Relaxed structures from a DFT study of interstitial C near the interface of amorphous SiO2 on amorphous InGaZnO4

They can include metastable forms and reference structures, such as a clean host or a free molecule. Learned potentials proposed many of the starting structures, and made any amorphous part.

A periodic cell (CGa40In40O300Si70Zn40), relaxed in HSE06:
491
Lattice="11 11 0 -11 11 0 0 0 26.3236" pbc="T T T"
O -4.273 4.687 0.049
O -3.413 9.936 0.097
Si -1.719 10.013 0.134
Si 9.346 10.156 0.094
O 7.666 10.07 0.194
O 1.598 7.828 0.329
O 9.795 11.638 0.366
O -4.219 12.93 0.355
O 6.702 12.994 0.421
O 1.461 18.544 0.424
O -1.285 11.469 0.542
Zn -2.076 13.142 0.542
O -6.253 14.796 0.516
Zn 8.791 13.184 0.625
O 4.549 14.754 0.57
Zn 0.444 16.788 0.559
O 2.376 10.607 0.738
Ga -4.697 11.194 0.651
O 2.071 13.55 0.712
O 2.223 2.575 0.765
O -8.885 10.546 0.776
Ga 6.316 11.251 0.757
In -5.813 5.893 0.867
In 5.503 5.871 0.894
O -1.452 17.082 0.91
O 6.742 7.515 1.103
O -1.106 8.917 1.195
O -0.996 20.114 1.179
O -4.853 7.791 1.293
C 0.961 5.008 1.429
O -0.202 4.504 1.541
In -2.637 7.482 1.787
Ga 0.853 8.572 1.943
In -2.296 18.593 1.924
Ga 0.847 19.672 1.927
Zn 3.411 3.706 1.984
Zn 2.959 14.845 1.991
O -1.938 14.228 2.141
In -9.111 11.998 2.203
In 1.901 11.985 2.167
O 1.026 15.745 2.196
O -2.243 3.068 2.341
O 1.736 4.923 2.433
O -4.797 10.835 2.428
O 6.037 10.769 2.487
Zn -5.981 9.188 2.601
O 4.526 5.394 2.672
O 4.272 16.385 2.678
O 2.712 8.371 2.818
Zn 4.626 9.339 2.764
O 2.513 19.266 2.834
Ga -0.306 14.58 2.859
Ga -0.625 3.431 3.026
O 0.753 10.163 3.044
O 0.002 7.312 3.091
O -10.211 10.242 3.133
O -0.194 18.445 3.082
O -7.316 10.676 3.232
O -5.005 13.788 3.202
O 5.858 13.773 3.231
O 0.404 1.986 3.329
O 0.395 12.938 3.254
O 3.484 10.865 3.362
O -7.829 13.34 3.404
Zn -3.136 13.42 3.37
O 3.049 13.484 3.456
O -2.893 8.469 3.609
Zn 3.674 6.897 3.702
O 8.157 8.523 3.703
Zn 7.666 13.323 3.654
Zn -3.509 10.273 3.847
Ga -5.316 15.479 3.841
Ga 5.501 15.475 3.785
Zn 3.625 17.961 3.751
Zn 7.368 10.249 3.901
O -3.877 16.594 3.944
Zn 0.771 16.911 3.899
O -4.024 5.549 3.983
Ga -8.648 9.714 4.045
In -5.951 12.076 3.97
Ga 2.22 9.748 4.112
In 4.959 12.127 4.061
Zn 0.764 5.841 4.188
O -2.432 11.837 4.242
O -5.878 8.135 4.277
O 5.139 8.15 4.276
O 8.567 11.726 4.351
O -0.615 15.468 4.515
O -0.686 4.469 4.566
In -0.361 11.588 4.643
In -0.312 0.547 4.689
In -1.084 8.098 4.683
In -1.07 19.16 4.843
Zn -4.178 7.343 4.894
Zn 6.849 7.362 4.888
O 2.487 6.132 5.003
O 2.39 17.091 4.952
O -4.801 10.81 5.246
Ga -8.393 13.171 5.182
Ga 2.525 13.165 5.199
O 6.101 10.822 5.288
O -9.206 11.536 5.356
O 1.7 11.525 5.399
In -2.535 15.907 5.4
In -2.663 4.886 5.457
O -6.2 15.549 5.459
O 4.733 15.519 5.466
O -0.507 9.775 5.634
O 7.278 14.072 5.615
O -3.696 14.158 5.612
O -8.346 8.975 5.682
O 2.627 8.993 5.704
O -2.384 6.907 5.823
O -0.374 20.793 5.795
O -6.691 12.84 5.872
O 4.22 12.839 5.945
O -2.4 17.925 5.898
Zn -5.956 9.278 5.955
Zn 5.022 9.253 5.996
O 0.216 6.967 6.054
O 0.193 17.981 6.113
O 1.89 3.554 6.198
O -0.856 1.808 6.34
Ga 3.203 4.947 6.328
O -0.89 12.818 6.315
O 1.865 14.519 6.306
Ga 3.136 15.948 6.296
Zn -0.107 3.598 6.413
In -3.067 12.237 6.351
In 7.972 12.202 6.434
Zn -0.124 14.609 6.365
Ga 1.928 7.489 6.523
Ga 1.904 18.5 6.507
Ga -5.321 14.486 6.738
Ga 5.608 14.457 6.754
O -4.754 7.916 6.96
O 6.226 7.916 6.987
In -9.014 10.45 7.197
In 2.003 10.453 7.25
O -1.548 4.751 7.303
O -1.534 15.748 7.313
O -2.814 10.497 7.443
O 3.025 6.351 7.49
Ga -0.987 6.607 7.464
Zn -0.955 9.786 7.528
O 8.202 10.447 7.474
O 3.012 17.355 7.451
Ga -0.98 17.596 7.525
O -4.39 4.861 7.636
O -6.743 10.121 7.555
O 4.23 10.105 7.599
Ga -6.496 11.941 7.619
O -4.865 12.798 7.61
O 6.122 12.778 7.631
Ga 4.49 11.923 7.682
O -4.42 15.88 7.709
Zn -0.935 20.77 7.665
Ga -3.466 8.838 7.887
Ga 7.53 8.799 7.924
O -7.007 14.849 7.894
O 4 14.852 7.924
O -8.261 12.238 8.115
O -1.774 8.101 8.229
O 1.581 8.583 8.161
O 2.727 12.221 8.207
O 1.598 19.597 8.163
O -1.777 19.081 8.312
Zn -0.627 1.612 8.38
Zn -5.297 6.595 8.383
Zn 5.68 6.597 8.407
O 0.299 10.928 8.425
Zn -0.651 12.61 8.351
Ga 2.404 2.979 8.473
O -10.655 10.953 8.473
O -2.519 13.207 8.458
O 8.489 13.19 8.462
Ga 2.385 13.987 8.466
Ga -3.045 3.99 8.617
Ga -3.034 15.007 8.619
O 0.566 3.247 8.707
O 0.362 6.144 8.75
O 0.55 14.212 8.762
O 0.379 17.124 8.788
In 2.284 6.949 9.411
Ga -4.207 12.469 9.404
Ga 6.778 12.456 9.433
In 2.294 17.952 9.396
O -6.64 7.62 9.5
O 4.343 7.619 9.53
Ga -0.221 4.673 9.637
O -4.148 9.115 9.591
O 6.843 9.107 9.621
In -6.253 9.603 9.694
O -5.99 11.696 9.678
O 5.006 11.688 9.71
Ga -0.217 15.649 9.668
In 4.746 9.594 9.754
Zn -6.173 15.071 9.829
Zn 4.811 15.059 9.845
O -2.053 4.855 9.931
O -4.385 14.284 9.939
O 6.613 14.284 9.929
O -2.05 15.874 9.941
Zn 0.898 9.624 9.979
Zn 0.944 20.642 10
O -7.886 13.983 10.254
O 3.103 13.998 10.265
O -4.698 6.112 10.418
O -4.703 17.122 10.441
O 3.501 5.527 10.572
O 3.497 16.543 10.573
O -8.134 10.103 10.761
O 2.838 10.103 10.767
O -3.354 11.716 10.842
O 7.658 11.701 10.85
In -2.664 9.703 10.896
In 8.35 9.663 10.918
O 10.305 10.329 10.863
O -0.703 10.351 10.857
In -7.818 12.096 11.031
In 3.136 12.102 11.02
O 1.371 7.977 11.082
O 1.391 18.98 11.091
Ga -3.062 5.815 11.213
Ga -3.063 16.83 11.223
O 0.535 4.952 11.303
Ga -6.211 6.72 11.309
Ga 4.781 6.715 11.326
O 0.533 15.956 11.332
O -1.22 2.475 11.439
Zn 2.367 4.26 11.523
O -1.234 13.49 11.451
Zn 2.367 15.275 11.534
O -2.01 7.239 11.676
O -2.023 18.269 11.68
In -3.262 13.645 11.817
In 7.754 13.631 11.823
Ga -0.401 0.869 11.869
Ga -0.412 11.885 11.871
O 1.299 1.557 11.999
O 1.283 12.573 12.014
O -6.243 8.465 12.066
O 4.751 8.475 12.07
In 0.129 6.889 12.346
In 0.132 17.899 12.347
O -5.277 13.493 12.364
O 5.733 13.495 12.355
Zn -0.429 3.823 12.605
O -3.384 4.611 12.572
Zn -0.438 14.827 12.621
O -3.396 15.622 12.579
In -8.293 8.894 12.738
In 2.694 8.905 12.732
O -3.421 9.473 12.808
O 7.575 9.469 12.83
O 4.578 5.702 13.08
O -7.374 12.126 13.095
O 3.617 12.138 13.083
O 4.584 16.699 13.071
O 2.201 6.848 13.372
O -1.065 11.026 13.432
O 9.942 11.021 13.435
O 2.206 17.847 13.386
O 2.469 4.162 13.455
Zn -2.485 7.887 13.523
Ga -5.234 9.184 13.524
Ga 5.755 9.192 13.536
Si 5.131 12.538 13.547
O 2.475 15.166 13.467
Zn -2.489 18.885 13.549
Si -5.861 12.533 13.56
O -0.772 16.492 13.642
O -0.723 5.476 13.661
O -0.594 8.367 13.7
O -5.052 11.124 13.667
O 5.938 11.129 13.66
O -0.594 19.363 13.715
O -9.623 10.097 13.774
O 1.372 10.106 13.771
Zn -3.078 11.188 13.772
Zn 7.919 11.18 13.772
Si 3.127 5.615 13.893
In -5.022 15.223 13.903
In 5.979 15.222 13.893
Si 3.14 16.617 13.899
In 1.92 2.057 14
O -2.755 13.091 14.016
In 1.924 13.069 14.016
O 8.244 13.078 14.006
O -0.127 2.675 14.138
Si -0.161 9.854 14.16
O -0.125 13.685 14.154
Si -0.156 20.851 14.17
O -4.321 7.765 14.411
O 6.66 7.776 14.434
O -6.895 9.218 14.52
O 4.086 9.23 14.52
O -5.845 13.537 14.795
O 5.14 13.543 14.783
Si -1.515 2.534 14.969
Si -1.515 13.542 14.981
Si -1.223 5.434 15.196
Si -1.234 16.451 15.188
O -2.323 6.627 15.403
O -2.341 17.635 15.42
O -1.9 4.009 15.527
O -4.626 5.307 15.521
O 3.415 5.646 15.483
O -1.889 15.021 15.544
O -4.642 16.314 15.531
O 3.447 16.645 15.485
Si -3.967 6.727 15.621
Si -3.986 17.735 15.641
O -0.642 10.003 15.718
O -0.639 21.008 15.729
O -8.874 13.002 15.967
O 2.112 13.012 15.989
Si -6.915 9.701 16.082
Si 4.07 9.713 16.081
O 0.056 16.71 16.104
O -1.249 1.542 16.209
O 0.034 5.659 16.164
O -1.252 12.537 16.213
O -5.611 10.632 16.279
O 5.384 10.634 16.271
O -8.233 10.511 16.515
O 2.757 10.525 16.522
O -3.1 10.793 16.473
O 7.9 10.802 16.474
Si -1.49 11.003 16.657
Si 9.51 11.013 16.663
Si 3.596 5.134 17.013
O -4.301 7.395 17.048
Si 3.607 16.144 17.021
O 6.675 7.393 17.074
O -6.721 8.473 17.096
O 4.258 8.483 17.092
Si -8.513 11.996 17.138
O -6.6 14.758 17.066
O 4.38 14.752 17.096
Si 6.51 11.221 17.243
Si 2.475 12.005 17.159
Si -4.483 11.21 17.253
O -4.68 12.807 17.426
O 6.305 12.814 17.421
O 2.104 4.961 17.638
O 2.103 16.028 17.63
Si 0.577 16.552 17.61
Si 0.591 5.523 17.658
Si -5.691 7.507 17.872
Si 5.276 7.518 17.883
Si -6.04 13.545 17.943
O 4.453 6.138 17.958
O -7.205 12.43 18.007
O 3.785 12.429 18.031
Si 4.953 13.545 17.973
O 4.489 17.128 17.962
O -1.073 10.763 18.187
O 9.923 10.796 18.198
O -9.716 11.919 18.209
O 1.273 11.92 18.235
O 0.595 7.028 18.262
O 0.503 18.031 18.27
O -0.402 15.554 18.429
O -0.38 4.592 18.563
O -4.527 10.543 18.723
O 6.462 10.554 18.712
Si -0.06 0.735 19.049
Si -0.086 11.72 19.051
O -0.86 2.113 19.296
O -5.22 8.081 19.319
O 5.731 8.113 19.331
O -0.927 13.087 19.258
O -5.679 14.124 19.421
O 5.338 14.099 19.451
O 2.609 8.159 19.599
O 2.546 19.147 19.556
Si 1.169 7.426 19.701
Si -0.642 14.6 19.706
Si 1.104 18.425 19.702
Si -0.672 3.615 19.819
Si -5.119 9.608 19.891
Si 5.862 9.645 19.892
O -6.654 9.949 20.298
O 4.34 10.012 20.328
O 3.146 15.139 20.421
O 3.061 3.976 20.452
O 0.164 8.428 20.467
O -10.708 11.071 20.466
O 0.239 11.062 20.48
O 0.135 19.445 20.496
O 1.377 6.079 20.554
O 0.687 14.533 20.607
O -1.854 15.169 20.639
O 1.288 17.072 20.554
O -1.955 4.085 20.697
Si -6.348 14.881 20.657
Si 4.702 14.867 20.705
O 0.583 3.611 20.831
O 5.158 5.413 20.83
Si -7.689 8.83 20.816
Si 3.324 8.885 20.862
O 5.353 16.336 20.952
Si 1.765 4.636 21.123
Si 1.761 15.624 21.055
O -4.262 9.801 21.235
O 6.732 9.852 21.226
Si 0.581 9.743 21.328
Si 0.613 20.759 21.329
O -7.001 7.629 21.66
O -8.815 9.597 21.684
O 2.157 9.62 21.702
O 4.064 7.735 21.754
Si 5.04 6.48 22.029
O 4.857 13.974 22.046
O -6.053 14.084 22.027
Si -6.014 6.427 22.091
Si -2.154 15.032 22.219
Si -2.321 3.995 22.273
O 6.541 6.969 22.297
O -4.63 7.079 22.547
O 7.427 14.017 22.49
O -3.464 14.138 22.461
O 1.991 4.862 22.707
O -0.213 9.779 22.708
O 1.856 15.714 22.654
O -0.148 20.87 22.728
Si -4.259 10.409 22.753
Si 6.775 10.404 22.763
O -4.872 11.907 22.768
O -2.08 19.109 22.816
O -2.654 5.44 22.912
O -2.157 8.019 22.944
O 6.027 11.828 22.948
Si -4.866 13.492 22.939
Si 6.021 13.434 23.025
O -0.845 14.444 22.951
O -2.4 16.478 22.967
O -1.044 3.442 23.101
O -2.688 10.588 23.139
O 8.355 10.676 23.064
Si -3.122 17.941 23.163
Si -3.237 6.882 23.314
O 4.278 16.609 23.319
O 4.458 5.679 23.352
Si -1.589 9.454 23.447
Si 9.445 9.54 23.398
O 6.194 9.315 23.776
O -5.028 9.496 23.808
Si 3.018 5.17 23.888
Si 2.802 16.184 23.856
O -5.176 13.92 24.473
O 5.738 13.949 24.538
Si -0.422 14.456 24.518
O 2.195 17.543 24.52
Si -0.612 3.73 24.627
O 2.453 6.498 24.734
O 2.985 3.856 24.837
O 0.751 13.378 24.762
O -3.417 17.949 24.763
O -0.427 5.343 24.928
O -3.54 6.965 24.92
O 3.022 9.292 24.929
O 2.85 14.909 24.863
O 0.663 2.783 24.96
O -8.239 9.228 25.027
O -1.254 9.438 25.018
O 3.098 12.134 25.038
O -1.317 20.472 24.986
O -8.167 12.07 25.056
O -0.094 15.944 25.117
O -1.841 14.182 25.285
Si 2.237 13.49 25.423
Si 2.191 2.539 25.468
In -2.254 16.316 25.549
O -1.903 3.491 25.59
Si 2.898 7.846 25.65
In -4.977 8.52 25.561
In 6.301 8.553 25.629
Si 2.617 18.695 25.582
Si -7.895 10.626 25.834
Si 3.325 10.685 25.782
Zn 0.957 6.007 26.044
O -6.837 7.293 26
Si -4.96 14.248 26.034
Si 5.888 14.291 26.114
In -2.327 5.52 26.191
O 4.387 7.428 26.189
O 4.921 10.465 26.182
O -4.066 15.605 26.249
O -6.278 10.48 26.255
